Calculated properties

We ran DFT-r2SCAN on monoclinic CuGa₅ in P2₁/m, monoclinic and found that its mean Bader effective charge Q_B of Cu is -0.37 e and its mean Bader effective charge Q_B of Ga is 0.07 e.

We ran DFT-r2SCAN on LaAc3Al4O12 in R-3m and found that its lanthanum 5d occupation number per atom is 1.1, its occupied La 5d band center relative to the valence band maximum is -2.47 eV, its lanthanum 4f occupation number per atom is 0.2, its occupied La 4f band center relative to the valence band maximum is -1.52 eV, its aluminum 3p occupation number per atom is 0.6 and its occupied Al 3p band center relative to the valence band maximum is -3.82 eV.